We ran DFT (PBEsol) on AuPbTeF (P4/nmm) (at 6 GPa) (remark: without LO-TO splitting) and found that its highest-frequency Γ mode without LO–TO splitting is 241 cm^-1.
We ran mBEEF on cubic CrTaF6 (Fm-3m) and found that its magnetic moment is 0.5 μ_B/atom.
We ran DFT (PBEsol) on CuMg2GaS4 (I-4) and found that its volume is 20 Å^3/atom.
When cubic NbNiSn (F-43m) (under 3 GPa pressure) is calculated with DFT (r2SCAN), the lattice parameter along the a axis is 5.937 Å, the D_calc is 8.581 g cm⁻³, the mean nearest-neighbor separation is 2.571 Å, the minimum distance from Sn to its nearest neighbors is 2.571 Å, the largest Sn–ligand distance in the first coordination shell is 2.571 Å and the ΔV/V0 is -1.844 %.
When tetragonal Sc3Cu2Al (P4/mmm) (same cell size and shape as Ti3Cu2Al) is calculated with hybrid DFT (HSE06), the density of states within about 0.2 eV of the Fermi energy is 0.547 states/eV per atom.
When B-type yttrium(III) oxide (+2.25% uniaxial deformation along [100], cell otherwise fixed) is calculated with SevenNet-0+D3(BJ) (machine-learned potential), the lowest zone-centre optic mode frequency (negative when imaginary) is 84.86 cm^-1.
We ran DFT (PBEsol) on tetragonal Fe2Co3 (I4/mmm) and found that its lattice parameter along the a axis is 2.787 Å, its lattice parameter c is 13.96 Å, its D_calc is 8.835 g cm⁻³ and its mean nearest-neighbor separation is 2.394 Å.
When monoclinic Nb5V (C2/m) is calculated with SOGGA, the calculated band gap Eg is 0.0 eV.
When trigonal Si4Se7S (P3m1) is calculated with PET-OMat-S+D3(BJ) (machine-learned potential), the volume is 21 Å^3/atom.
As measured, ZrO2 (P42/nmc) has a band gap of 5.8 eV (tetragonal). We ran PBE0 on t-zirconium oxide and found that its calculated band gap Eg is 6.5 eV.
We ran hybrid DFT (HSE06) on tetragonal NaCdAsO4 (I-4) (same cell size and shape as NaZnAsO4) and found that its calculated band gap Eg is 4.2 eV.
We ran DFT (r2SCAN) on monoclinic Tl2In3Cl2Br3 (Cm) and found that its E_f is -0.9 eV atom⁻¹.
When rhombohedral In2SSe2 (R-3m) is calculated with DFT (r2SCAN), the conduction-band effective mass is 0.27 m_e.
We ran DFT-LDA on V2CuC (R-3m) and found that its density of states within about 0.2 eV of the Fermi energy is 0.761 states/eV per atom and its avg. Fermi velocity vF is 2.775 10⁵ m/s.
We ran optB88-vdW on orthorhombic Lu3GeSe2 (Immm) and found that its density of states within about 0.2 eV of the Fermi energy is 0.271 states/eV per atom.
We ran hybrid DFT (HSE06) on monoclinic Ba2N2Cl (C2/c) (remark: doubtful: a missing or small moment may come from starting with too little spin, or none) and found that its density of states within about 0.4 eV of the Fermi energy is 0.163 states/eV per atom.
When NbCoMo4 (Cmm2) (+0.8% biaxial strain in the (001) plane) is calculated with DFT (r2SCAN) (remark: without LO-TO splitting), the highest-frequency Γ mode without LO–TO splitting is 270 cm^-1.
When orthorhombic PtPdCoNi (Imma) is calculated with hybrid DFT (HSE06), the density of states within about 0.4 eV of the Fermi energy is 0.306 states/eV per atom, the spin polarisation near the Fermi level is -41.62 %, the highest Gamma-point phonon wavenumber of the calculated cell is 241.5 cm^-1 and the maximum local spin moment is 2.505 Bohr magnetons.
We ran hybrid DFT (HSE06) on rhombohedral Ag4LiI5 (R-3m) and found that its volume is 29 Å^3/atom.
When CsMgAuSe2 (Cmme) (on the lattice of CsMgAuTe2) is calculated with DD-PBE0, the calculated Eg (direct) is 3.584 eV.
We ran PBEsol+D3(BJ)+U on Dy2CuAu (Fm-3m) and found that its volume is 20 Å^3/atom.
When orthorhombic InGaS2 (Pmn2_1) (-0.8% uniaxial deformation along [010]) is calculated with hybrid DFT (HSE06), the calculated Eg (direct) is 2.886 eV.
When orthorhombic B3N2P (Imm2) ((100) in-plane biaxial strain of +1.2%) is calculated with BLYP, the elastic strain energy is 4.722 meV/atom and the mean in-plane stress (negative in compression) is 7.562 GPa.
We ran DFT (r2SCAN) on YScO4 (Cm) (+2% biaxial strain in the (010) plane, other dimensions held) (remark: without LO-TO splitting) and found that its highest-frequency Γ mode without LO–TO splitting is 896 cm^-1.